DFT results

Al(CH₃)₃Cl* dissociation to Al(CH₃)₃* + Cl* on the IrAl(110) surface exposing both Al and Ir | harmonic transition-state theory on optB88-vdW//rev-vdW-DF2 (remark: the same calculation in rev-vdW-DF2 missed its lab check on barriers; further bonds break past the saddle) | decadic logarithm of the forward rate coefficient in s⁻¹ at 200 °C: 11.1 | decadic logarithm of the forward rate coefficient in s⁻¹ at 300 °C: 11.4 | decadic logarithm of the forward rate coefficient in s⁻¹ at 400 °C: 11.6
the reaction CHOH* → CH* + OH* on Si-terminated C49-TiSi2(021) (axes a < c < b) | harmonic transition-state theory on RPBE//rev-vdW-DF2 | decadic logarithm of the forward rate coefficient in s⁻¹ at 200 °C: 6.8 | decadic logarithm of the forward rate coefficient in s⁻¹ at 300 °C: 7.9 | decadic logarithm of the forward rate coefficient in s⁻¹ at 400 °C: 8.7 | log10 of the reverse rate constant in s⁻¹ at 300 °C, per site at unit coverages: -11.6
reaction cyclo[C(CF3)CHC(CF3)OSiHO]* → SiHOC(CF3)(CHC(CF3)(O))* on Ir(211) | harmonic transition-state theory on RPBE//rev-vdW-DF2 | decadic logarithm of the forward rate coefficient in s⁻¹ at 200 °C: 5.0 | decadic logarithm of the forward rate coefficient in s⁻¹ at 300 °C: 6.4 | decadic logarithm of the forward rate coefficient in s⁻¹ at 400 °C: 7.4 | log10 kb(300 °C) in s⁻¹, backward reaction: 11.3
reaction Sc(C2H5)Cp2* + H* → ScCp2* + C2H6* on Al/Sc-terminated Al3Sc(111) | harmonic transition-state theory on RPBE//rev-vdW-DF2 | log₁₀(k1/s⁻¹), forward step, per site with θ = 1 for each adsorbed reactant, T = 200 °C: 4.7 | log₁₀(k1/s⁻¹), forward step, per site with θ = 1 for each adsorbed reactant, T = 300 °C: 6.3 | log₁₀(k1/s⁻¹), forward step, per site with θ = 1 for each adsorbed reactant, T = 400 °C: 7.3 | log10 of the reverse rate constant in s⁻¹ at 300 °C, per site at unit coverages: -2.8
*CH₂CCH + *O → *CHCCH + *OH on Mo(110) | harmonic transition-state theory on RPBE//rev-vdW-DF2 | log₁₀(k1/s⁻¹), forward step, per site with θ = 1 for each adsorbed reactant, T = 200 °C: -3.7 | log₁₀(k1/s⁻¹), forward step, per site with θ = 1 for each adsorbed reactant, T = 300 °C: -0.8 | log₁₀(k1/s⁻¹), forward step, per site with θ = 1 for each adsorbed reactant, T = 400 °C: 1.3 | log10 of the reverse rate constant in s⁻¹ at 300 °C, per site at unit coverages: 7.3
dissociation of adsorbed cyclo[C(CH₂CH₃)(SiI₂)CHCHCHCH] into adsorbed EtCp and SiI₂ on the Si-terminated (111) surface of CoSi₂ | harmonic transition-state theory on optB88-vdW//rev-vdW-DF2 (remark: the same calculation in rev-vdW-DF2 missed its lab check on barriers) | decadic logarithm of the forward rate coefficient in s⁻¹ at 200 °C: 6.1 | decadic logarithm of the forward rate coefficient in s⁻¹ at 300 °C: 7.3 | decadic logarithm of the forward rate coefficient in s⁻¹ at 400 °C: 8.1 | log10 of the reverse rate constant in s⁻¹ at 300 °C, per site at unit coverages: 4.0
reaction CHNH₂(a) → CHNH(a) + H(a) on δ-Ni₂Si(100), Ni termination, b < a < c axis convention | harmonic transition-state theory on RPBE//rev-vdW-DF2 | decadic logarithm of the forward rate coefficient in s⁻¹ at 200 °C: 6.1 | decadic logarithm of the forward rate coefficient in s⁻¹ at 300 °C: 7.4 | decadic logarithm of the forward rate coefficient in s⁻¹ at 400 °C: 8.3 | log10 of the reverse rate constant in s⁻¹ at 300 °C, per site at unit coverages: 4.2
Al(acac)* → Al* + acac* on the Rh(111) surface, acac: acetylacetonate | harmonic transition-state theory on rev-vdW-DF2 (remark: this method missed its lab check on barriers) | decadic logarithm of the forward rate coefficient in s⁻¹ at 200 °C: -5.4 | decadic logarithm of the forward rate coefficient in s⁻¹ at 300 °C: -2.6 | decadic logarithm of the forward rate coefficient in s⁻¹ at 400 °C: -0.5 | log10 of the reverse rate constant in s⁻¹ at 300 °C, per site at unit coverages: 9.6
the reaction CH2C* → CH2* + C* on Si-terminated TaSi2(10-12) | harmonic transition-state theory on rev-vdW-DF2 (remark: this method missed its lab check on barriers) | decadic logarithm of the forward rate coefficient in s⁻¹ at 200 °C: 1.5 | decadic logarithm of the forward rate coefficient in s⁻¹ at 300 °C: 3.5 | decadic logarithm of the forward rate coefficient in s⁻¹ at 400 °C: 4.9
the reaction AlH3(N(CH3)3)* → AlH3* + N(CH3)3* on Al/Ni-terminated NiAl(110) precovered with 4.3 CO per nm², 0.94 nm² cell | harmonic transition-state theory on rev-vdW-DF2 (remark: this method missed its lab check on clean surfaces' barriers; may be too fast, as any rise to the separated fragments isn't counted) | decadic logarithm of the forward rate coefficient in s⁻¹ at 200 °C: 4.6 | decadic logarithm of the forward rate coefficient in s⁻¹ at 300 °C: 6.2 | decadic logarithm of the forward rate coefficient in s⁻¹ at 400 °C: 7.3 | log₁₀ of the reaction probability per gas-surface collision at 300 °C, without blocking by the layer: 0.0
reaction dmap* → CH3N(CH3)CH2CH(CH2)O* + H* on Al-terminated θ-CuAl2(001), dmap: 1-dimethylamino-2-propoxide | harmonic transition-state theory on RPBE//rev-vdW-DF2 | decadic logarithm of the forward rate coefficient in s⁻¹ at 200 °C: -3.4 | decadic logarithm of the forward rate coefficient in s⁻¹ at 300 °C: -0.5 | decadic logarithm of the forward rate coefficient in s⁻¹ at 400 °C: 1.5
the reaction CH3CHCH* → CH3CCH* + H* on Si-terminated tetragonal MoSi2(112) | harmonic transition-state theory on rev-vdW-DF2 (remark: this method missed its lab check on barriers; the surface itself rearranges; the saddle is mainly another motion than the bond's breaking) | decadic logarithm of the forward rate coefficient in s⁻¹ at 200 °C: -3.5 | decadic logarithm of the forward rate coefficient in s⁻¹ at 300 °C: -1.0 | decadic logarithm of the forward rate coefficient in s⁻¹ at 400 °C: 0.7 | log10 of the reverse rate constant in s⁻¹ at 300 °C, per site at unit coverages: -0.5
reaction CH₂NCH₂* → CH₂N* + CH₂* on Si-terminated PtSi(011) (axes b < a < c) | harmonic transition-state theory on r2SCAN+rVV10//rev-vdW-DF2 (remark: the same calculation in rev-vdW-DF2 missed its lab check on barriers) | decadic logarithm of the forward rate coefficient in s⁻¹ at 200 °C: 4.2 | decadic logarithm of the forward rate coefficient in s⁻¹ at 300 °C: 5.8 | decadic logarithm of the forward rate coefficient in s⁻¹ at 400 °C: 7.0 | log10 of the reverse rate constant in s⁻¹ at 300 °C, per site at unit coverages: 3.9
elementary step *RuCl₂(CO)₃ + *SiH₃ → *RuCl(CO)₃ + *SiH₃Cl on the Ru–Si-terminated RuSi(110) surface (CsCl structure) | harmonic transition-state theory on RPBE//rev-vdW-DF2 (remark: a lower path, on which other bonds change too, may exist; a much lower path may exist) | log₁₀(k1/s⁻¹), forward step, per site with θ = 1 for each adsorbed reactant, T = 200 °C: -3.1 | log₁₀(k1/s⁻¹), forward step, per site with θ = 1 for each adsorbed reactant, T = 300 °C: -0.4 | log₁₀(k1/s⁻¹), forward step, per site with θ = 1 for each adsorbed reactant, T = 400 °C: 1.6 | log10 of the reverse rate constant in s⁻¹ at 300 °C, per site at unit coverages: -6.7
SiN(CH₃)₂* → N(CH₃)₂* + Si* on W(110) | harmonic transition-state theory on optB88-vdW//rev-vdW-DF2 (remark: the same calculation in rev-vdW-DF2 missed its lab check on barriers) | decadic logarithm of the forward rate coefficient in s⁻¹ at 200 °C: 7.5 | decadic logarithm of the forward rate coefficient in s⁻¹ at 300 °C: 8.2 | decadic logarithm of the forward rate coefficient in s⁻¹ at 400 °C: 8.8 | log10 of the reverse rate constant in s⁻¹ at 300 °C, per site at unit coverages: 6.4
the reaction Ru(PhEt)* → Ru(cyclo[C(CHCH3)CHCHCHCHCH])* + H* on Ru(10-11), PhEt: ethylbenzene | harmonic transition-state theory on RPBE//rev-vdW-DF2 | decadic logarithm of the forward rate coefficient in s⁻¹ at 200 °C: 5.5 | decadic logarithm of the forward rate coefficient in s⁻¹ at 300 °C: 6.8 | decadic logarithm of the forward rate coefficient in s⁻¹ at 400 °C: 7.7 | log10 of the reverse rate constant in s⁻¹ at 300 °C, per site at unit coverages: 5.7
the reaction cyclo[CH(SiI3)CHCHCHCH]* → (Cp)* + SiI3* on Si-terminated Mo3Si(110) | harmonic transition-state theory on RPBE//rev-vdW-DF2 | decadic logarithm of the forward rate coefficient in s⁻¹ at 200 °C: 3.2 | decadic logarithm of the forward rate coefficient in s⁻¹ at 300 °C: 4.9 | decadic logarithm of the forward rate coefficient in s⁻¹ at 400 °C: 6.1 | log10 of the reverse rate constant in s⁻¹ at 300 °C, per site at unit coverages: -0.3 | log10 of the reactive sticking coefficient at 300 °C: -9.0
CH₃NC(CH₃)(O)NCH₃* → CH₃NC(CH₃)(O)NCH₂* + H* on Co(0001) | harmonic transition-state theory on RPBE//rev-vdW-DF2 | decadic logarithm of the forward rate coefficient in s⁻¹ at 200 °C: 7.1 | decadic logarithm of the forward rate coefficient in s⁻¹ at 300 °C: 8.2 | decadic logarithm of the forward rate coefficient in s⁻¹ at 400 °C: 9.0 | log10 of the reverse rate constant in s⁻¹ at 300 °C, per site at unit coverages: 7.2
SiH₂CH₃* -> SiHCH₃* + H* on RhSi(011) with the MnP structure, Si-terminated, in the b < a < c setting | harmonic transition-state theory on RPBE//rev-vdW-DF2 | decadic logarithm of the forward rate coefficient in s⁻¹ at 200 °C: 11.2 | decadic logarithm of the forward rate coefficient in s⁻¹ at 300 °C: 11.6 | decadic logarithm of the forward rate coefficient in s⁻¹ at 400 °C: 11.8 | log10 of the reverse rate constant in s⁻¹ at 300 °C, per site at unit coverages: 10.4
cyclo[CH(SiCl₂)CHCHCHCH]_ads → cyclo[CH(SiCl)CHCHCHCH]_ads + Cl_ads at the Ni/Si-terminated NiSi(111) surface | harmonic transition-state theory on rev-vdW-DF2 (remark: this method missed its lab check on barriers) | decadic logarithm of the forward rate coefficient in s⁻¹ at 200 °C: 10.8 | decadic logarithm of the forward rate coefficient in s⁻¹ at 300 °C: 11.3 | decadic logarithm of the forward rate coefficient in s⁻¹ at 400 °C: 11.6 | log10 of the reverse rate constant in s⁻¹ at 300 °C, per site at unit coverages: 9.1
elementary step SiF₂I* + * → SiFI* + F* on NiSi₂(111) with Si termination | harmonic transition-state theory on r2SCAN+rVV10//rev-vdW-DF2 (remark: the same calculation in rev-vdW-DF2 missed its lab check on barriers) | decadic logarithm of the forward rate coefficient in s⁻¹ at 200 °C: 1.4 | decadic logarithm of the forward rate coefficient in s⁻¹ at 300 °C: 3.4 | decadic logarithm of the forward rate coefficient in s⁻¹ at 400 °C: 4.7 | log10 of the reverse rate constant in s⁻¹ at 300 °C, per site at unit coverages: 5.2
reaction Ru(Me-amd)(CO)2* → Ru(Me-amd)(CO)* + CO* on Al-terminated RuAl(100), Me-amd: N,N'-dimethylacetamidinate | harmonic transition-state theory on rev-vdW-DF2 (remark: this method missed its lab check on barriers; the saddle has no imaginary mode on a rigid slab; the barrier may be too low, as DFT didn't follow the whole path) | decadic logarithm of the forward rate coefficient in s⁻¹ at 200 °C: -2.7 | decadic logarithm of the forward rate coefficient in s⁻¹ at 300 °C: 0.1 | decadic logarithm of the forward rate coefficient in s⁻¹ at 400 °C: 2.0 | log10 of the reverse rate constant in s⁻¹ at 300 °C, per site at unit coverages: 5.2
Langmuir–Hinshelwood step H₂* + Br* → HBr* + H* on N/Ti-terminated TiN(100) | harmonic transition-state theory on rev-vdW-DF2 (remark: this method missed its lab check on barriers; freeing the products takes more than this barrier; a reactant or product has no intact minimum) | log₁₀(k1/s⁻¹), forward step, per site with θ = 1 for each adsorbed reactant, T = 200 °C: -7.0 | log₁₀(k1/s⁻¹), forward step, per site with θ = 1 for each adsorbed reactant, T = 300 °C: -3.6 | log₁₀(k1/s⁻¹), forward step, per site with θ = 1 for each adsorbed reactant, T = 400 °C: -1.3
reaction CpH* → (Cp)* + H* on Sc/Si-terminated ScSi(010) (axes c < a < b) | harmonic transition-state theory on r2SCAN+rVV10//rev-vdW-DF2 (remark: the same calculation in rev-vdW-DF2 missed its lab check on barriers) | decadic logarithm of the forward rate coefficient in s⁻¹ at 200 °C: 10.8 | decadic logarithm of the forward rate coefficient in s⁻¹ at 300 °C: 11.2 | decadic logarithm of the forward rate coefficient in s⁻¹ at 400 °C: 11.5 | log10 of the reverse rate constant in s⁻¹ at 300 °C, per site at unit coverages: 1.4 | log10 of the reactive sticking coefficient at 300 °C: 0.0